Computed values

orthorhombic molybdenum hemicarbide
functional: LDA
mean density of states in a window of roughly ±0.4 eV centred on E_F: 0.575 states/eV per atom

Al₂In (space group I4/mmm)
functional: r²SCAN
softest optical mode frequency at q = 0 (negative if unstable): 15.00 cm-1

InAu₂PdCo (space group P3m1)
functional: HSE06
mean density of states in a window of roughly ±0.4 eV centred on E_F: 0.363 states/eV per atom
maximum local spin moment: 2.145 μB

CCl3F3Si (space group C2/m), at 1 GPa
functional: SevenNet-l3i5+D3(BJ) (machine-learned potential)
softest optical mode frequency at q = 0 (negative if unstable): 31.03 cm-1

Ni₆Pt₅PdRu₂Mn₂ (space group Fmm2)
functional: PET-OMat-S (machine-learned potential)
Hill shear modulus: 81.68 GPa
Young's modulus (Voigt–Reuss–Hill average): 212.1 GPa
Poisson's ratio ν_H in the Hill approximation: 0.298
longitudinal wave velocity of the polycrystalline aggregate: 4.588 km/s
aggregate shear-wave velocity V_S: 2.459 km/s
θ_D^el: 344.1 K

In₂Ag₂Cu₄Pd (space group C2/m)
functional: r²SCAN
ρ_calc: 9.741 g/cc
average nearest-neighbor distance: 2.650 Å
unit-cell edge length a: 9.245 Å
unit-cell edge length b: 3.571 Å
lattice parameter c: 8.822 Å
conventional unit cell angle β: 109.3 degrees

Fe₂ScY₅O₂ (space group Amm2), on the lattice of Y5ScGa2O2
functional: PBEsol+DMFT
calculated band gap: 0.00 eV

SrPdMnGe2 (space group I-4m2)
functional: PBEsol+DMFT
largest persistent d-electron local moment in the paramagnet: 3.008 μB
max. d-shell μ_inst: 3.291 μB